β-gallium(III) oxide in #12, F_{O}-V_{Ga} pair, 4 O around the Ga site (mean 1.84 Å) and 3 Ga around the O site (mean 1.91 Å), M = 3 μ_B for charge +1, 2 μ_B for charge 0, charge +1 in its metastable form by HISS (remark: the host also self-traps holes; such values missed their lab check) -> vertical absorption energy for exciting a valence band electron to the defect at charge +1 2.75 eV
InGaZnO4 in P2/m, interstitial O next to interstitial O, with its cations ordered, net spin 1 μB at charge -1 and 0 μB at charge -2 by DFT-r2SCAN (remark: one charge is never the lowest (negative U); the pair isn't bound at some charges; such energies were too low in their lab check) -> vertical photoionization energy for electron emission from charge state -2 1.30 eV, vertical emission energy for recombination of a valence band hole with the defect in charge state -2 0.49 eV